Calculated properties

Sc2IrInO8 in Cmmm
functional: r2SCAN+D3(BJ)-ATM
density of states within about 0.4 eV of the Fermi level: 0.408 states/eV per atom

Hf4ZrC2N3 in I4mm, neutral zirconium vacancy defect (Vac_Zr), 50-atom cell
functional: r2SCAN+SOC
density of states within about 0.4 eV of the Fermi level: 0.231 states/eV per atom

Sc3In2Se6 in C2/m, (010)-oriented surface, 11.5 Å film
functional: r2SCAN
computed band gap: 0.0 eV

Be2GeSiAs3P in P1
functional: r2SCAN
formation energy: -0.3 eV/atom

Hf5WCu2 in Fmmm
functional: r2SCAN
density of states within about 0.4 eV of the Fermi level: 0.915 states/eV per atom

MgNiSi in P4/nmm, neutral antisite silicon on the magnesium sublattice (Si_Mg), 48-atom cell, from the pure elements
functional: MACE-MPA-0 (machine-learned potential)
formation energy: 1.0 eV

RbNiBr3 in P63/mmc, (10-10) surface, 18.8 Å film
functional: HISS
remark: not the ground state
largest spin moment on one atom: 1.690 μB

GdCuO3 in Pnma, (100) surface, 12.5 Å film
functional: PBEsol
surface energy: 1.0 J/m2

TiCu3O4 in P2/m, neutral oxygen vacancy defect (Vac_O) (3-fold site), 32-atom cell, from the pure elements
functional: PBEsol
formation energy: 3.9 eV

KCoCl3, (10-10) film, about 12 Å thick (on the ordered crystal's own axes), with Na for the outermost K
functional: HISS
net magnetic moment: 0.6 μB/atom

SrS3 in Aea2
functional: rSCAN
remark: doubtful: it includes the strain energy of another functional's geometry
formation energy: -1.2 eV/atom

MgZn2-type KAg2, substitutional hafnium on the potassium site (Hf_K), 1 in 12
functional: PBEsol
density of states within about 0.4 eV of the Fermi level: 0.376 states/eV per atom

MgSc2Au2 in P4/mbm
functional: BLYP
computed band gap: 0.0 eV

Y2SSeH2 in P-3m1
functional: PBEsol
elastic Debye temperature: 492.2 K

Rb2LiCdF6 in Fm-3m, neutral antisite lithium on the cadmium sublattice (Li_Cd), 40-atom cell
functional: r2SCAN
remark: doubtful: the average over energy may be far from the value at the Fermi level itself, and can even change the other way
density of states within about 0.4 eV of the Fermi level: 0.894 states/eV per atom

Co7Ge in Pmm2, neutral antisite cobalt on the germanium sublattice (Co_Ge), 32-atom cell, Ge-rich
functional: r2SCAN+rVV10
formation energy: 0.0 eV